Calculated properties

When the gas-phase reaction SiMe3(acac) → SiMe3 + acac (acac: acetylacetonato) is calculated with PBE0-D3(BJ), the shortest Si-O distance to the leaving ligand in the reactant is 1.683 Å, the r_max(Si–O), leaving ligand, reactant is 5.514 Å, the Σ(Wiberg-Mayer bond orders) to the leaving ligand is 0.70, the compliance-based force constant of the bond that breaks is 364 N/m, the Σq_Bader over the atoms of the leaving ligand, reactant state is -0.86 e and the vertical electronic dissociation energy (unrelaxed fragments) is 453 kJ/mol.